Simulation summary

According to LAK on r2SCAN geometries, an O atom (bonded to 4 In at 2.14 to 2.40 Å) in a-InGaZnO4 (non-defective cell, melt-quench realization 8) (remark: such values missed their lab check; a learned potential made the glass) has a NQCC C_Q for ¹⁷O of -1.66 MHz.